Calculated properties

We ran r2SCAN on hexagonal Au2 Mg1 Sc1 Si2 (space group P-6m2, hexagonal) and found that its states at Fermi level with spin-orbit coupling is 0.30 per eV per atom.

We ran r2SCAN on monoclinic Al2 Au2 Pd3 (space group C2/m, monoclinic) and found that its states at Fermi level with spin-orbit coupling is 0.31 per eV per atom.

We ran r2SCAN on orthorhombic Pr1 Rh2 Sn4 (space group Pnma, orthorhombic) and found that its states at Fermi level with spin-orbit coupling is 0.30 per eV per atom.

We ran r2SCAN+rVV10 on rhombohedral Ag3 Se8 Sn1 Y3 (space group R-3m, rhombohedral) and found that its states at Fermi level with spin-orbit coupling is 0.05 per eV per atom.

When tetragonal Co1 Hf1 Ni2 (space group P4/mmm, tetragonal) is calculated with r2SCAN, the states at Fermi level with spin-orbit coupling is 0.52 per eV per atom and the cohesive energy with spin-orbit coupling is 5.28 eV/atom.

When tetragonal Al2 Cu1 Ir2 Ni1 Zr2 (space group P-4m2, tetragonal) is calculated with r2SCAN, the states at Fermi level with spin-orbit coupling is 0.34 per eV per atom and the cohesive energy with spin-orbit coupling is 5.69 eV/atom.

We ran r2SCAN on monoclinic Pd8 Sn1 Te2 (space group Cm, monoclinic) and found that its states at Fermi level with spin-orbit coupling is 0.36 per eV per atom.

We ran r2SCAN on Ti5Ta5Nb2 (space group P-1) and found that its states at Fermi level with spin-orbit coupling is 1.49 per eV per atom and its cohesive energy with spin-orbit coupling is 6.07 eV/atom.

We ran r2SCAN on orthorhombic In1 La1 Pt4 (space group Cmmm, orthorhombic) and found that its states at Fermi level with spin-orbit coupling is 0.31 per eV per atom.

We ran r2SCAN on orthorhombic Ba4 Ga3 Pt1 (space group Pmm2, orthorhombic) and found that its states at Fermi level with spin-orbit coupling is 0.95 per eV per atom.

We ran r2SCAN on PdAu3Zn6 (space group P21/m) and found that its states at Fermi level with spin-orbit coupling is 0.26 per eV per atom.

We ran r2SCAN on orthorhombic Ag1 Au2 Ba1 In3 Y2 (space group Amm2, orthorhombic) and found that its states at Fermi level with spin-orbit coupling is 0.44 per eV per atom.

When cubic Bi1 In1 Nb6 (space group Pm-3, cubic) is calculated with r2SCAN, the states at Fermi level with spin-orbit coupling is 1.42 per eV per atom.

When NbWSi (space group Pnma) is calculated with r2SCAN, the states at Fermi level with spin-orbit coupling is 0.55 per eV per atom and the cohesive energy with spin-orbit coupling is 6.63 eV/atom.

We ran r2SCAN on La2RuSn2 (space group C2/m) and found that its states at Fermi level with spin-orbit coupling is 0.69 per eV per atom.

When monoclinic Cs2 Dy1 Pu2 S6 (space group C2/m, monoclinic) is calculated with r2SCAN+rVV10, the states at Fermi level with spin-orbit coupling is 0.64 per eV per atom.